formula & space group & method & result \\
\hline
orthorhombic BaBe2O7Si2 & Pmn2_1, No. 31 & r2SCAN & electronic permittivity 2.90; lowest optical vibration at Γ 73 cm⁻¹; highest vibration at Γ, with the longitudinal shift 1096 cm⁻¹ \\
orthorhombic CaCd2Pd & Pnma, No. 62 & r2SCAN & bulk modulus 65 GPa \\